Simulation summary

compound & space group & system & theory & ⟨d$_{NN}$⟩ [Å] & geometric slab thickness excluding atomic radii [Å] & shortest nearest-neighbor distance [Å] \\
\hline
tetragonal Ba$_{2}$Ca$_{2}$SbBiS & I4mm & (100) surface, 7.8 Å film & r²SCAN & 3.025 & 5.660 & 2.634 \\